Calculated properties

rocksalt ZnO (110) surface (Fm-3m, no. 225), thickness t = 9.0 Å | HSE | ionization potential 6.14 eV [observed: ZnO (P63mc): ionisation energy = 7.82 eV (photothreshold)]
V2CdO6 (010) surface (C2/m, no. 12), thickness t = 7.2 Å | PBE+D2 | ionization potential 7.42 eV